DFT results

We ran r²SCAN on the Au3Ag4In2(001) surface [#12] (8.2 Å film) (remark: doubtful) and found that its density of states N(E) averaged over approximately EF ± 0.2 eV is 0.340 states/eV per atom.
When the Fe4Pt(110) surface [#87] (4.6 Å film) is calculated with GGA-PBEsol, the work function is 4.1 eV.